At the LAK with a full core hole on r2SCAN geometries level, an O atom (neighbours In at 2.14 Å (which has 5 O), In at 2.16 Å (5 O), In at 2.18 Å (5 O), Zn at 2.29 Å (4 O)) in low-density non-crystalline InGaZnO₄ (mass density 4.75 g/cm³) (defect-free, quenched sample 3, rearranged to a lower-energy structure, broadened by 1 eV, energy axis aligned to the experimental ZnO peak) (remark: not checked against measurements; a learned potential made the glass) shows a maximum cross-section σ_max of the 1st of 3 O K-edge absorption peaks of 1.05 Mb, an O K-edge absorption cross section at the 2nd of 3 peaks of 0.69 Mb and a photoabsorption cross-section σ at the 3rd of 3 O K-edge peaks of 0.39 Mb.